DFT results

According to ωB97X-D3(BJ), the gas-phase silylation ReF6 + SiH4 → Re(SiH3)F5 + HF has a reaction entropy change ΔS at 298 K and a pressure of 1 bar of 20.9 J/(mol K) and a ΔZPVE from reactants to products of 5.6 kJ/mol.

According to ωB97X-D3(BJ), MoO2Cl2 + HI → MoO2ClI + HCl (gas-phase protonolysis) has a reaction entropy change ΔS at 298 K and a pressure of 1 bar of 4.5 J/(mol K) and a ΔZPVE from reactants to products of 2.0 kJ/mol.

According to ωB97X-D3(BJ), the gas-phase reaction between TaF5 and SiF2 yielding the insertion product Ta(SiF3)F4 has a reaction entropy change ΔS at 298 K and a pressure of 1 bar of -150.6 J/(mol K) and a ΔZPVE from reactants to products of 7.9 kJ/mol.

At the ωB97X-D3(BJ) level, the PtF5 + HF abstraction channel of the gas-phase H + PtF6 reaction shows a reaction entropy change ΔS at 298 K and a pressure of 1 bar of 60.7 J/(mol K) and a ΔZPVE from reactants to products of 15.6 kJ/mol.

At the ωB97X-D3(BJ) level, the gas-phase reaction C6H5NH2 + Si(OH)3(Si(OH)3) → SiH(OH)3 + Si(OH)3(NHC6H5) (second reactant: a molecular model of an oxygen vacancy, which is an Si-Si bond; surface modeled: silica) shows a reaction entropy change ΔS at 298 K and a pressure of 1 bar of 5.4 J/(mol K) and a ΔZPVE from reactants to products of -5.2 kJ/mol.

According to ωB97X-D3(BJ), the gas-phase reaction Hf(CH3O)3Cp + Si(OH)(NH2)3 → Hf(OSi(NH2)3)(CH3O)3 + CpH (second reactant: a molecular model of a silanol on nitride; surface modeled: silicon nitride) (remark: the new group bends back onto the metal, which a surface may not allow) has a reaction entropy change ΔS at 298 K and a pressure of 1 bar of -15.7 J/(mol K) and a ΔZPVE from reactants to products of -0.8 kJ/mol.

At the ωB97X-D3(BJ) level, the gas-phase oxidative addition of HCl to Ir(acac) to give IrH(acac)Cl (acac: acetylacetonate) shows a reaction entropy change ΔS at 298 K and a pressure of 1 bar of -137.3 J/(mol K) and a ΔZPVE from reactants to products of 7.0 kJ/mol.

According to ωB97X-D3(BJ), the addition reaction MoOCl4 + NH3 → Mo(NH2)(OH)Cl4 in the gas phase has a reaction entropy change ΔS at 298 K and a pressure of 1 bar of -138.6 J/(mol K) and a ΔZPVE from reactants to products of 8.4 kJ/mol.

At the ωB97X-D3(BJ) level, the gas-phase silylation reaction TaBr5 + SiH2Cl2 → Ta(SiHCl2)Br4 + HBr shows a reaction entropy change ΔS at 298 K and a pressure of 1 bar of -11.9 J/(mol K) and a ΔZPVE from reactants to products of -5.7 kJ/mol.

According to ωB97X-D3(BJ), the gas-phase ligand exchange Si(CH3)3(N(CH3)2) + SiH3N(CH3)2 → Si(CH3)2(N(CH3)2)2 + SiH3CH3 has a reaction entropy change ΔS at 298 K and a pressure of 1 bar of -24.4 J/(mol K) and a ΔZPVE from reactants to products of -0.1 kJ/mol.

At the ωB97X-D3(BJ) level, the gas-phase silylation Cu(iPr-amd) + Si2H6 → Cu(SiH3) + SiH3N(C(CH3)(NCH(CH3)2))(CH(CH3)2) (iPr-amd: N,N'-diisopropylacetamidinate) shows a reaction entropy change ΔS at 298 K and a pressure of 1 bar of -6.8 J/(mol K) and a ΔZPVE from reactants to products of 6.9 kJ/mol.

According to ωB97X-D3(BJ), the gas-phase oxygen atom transfer reaction MoO2I2 + CO → MoOI2 + CO2 has a reaction entropy change ΔS at 298 K and a pressure of 1 bar of 14.1 J/(mol K) and a ΔZPVE from reactants to products of 6.8 kJ/mol.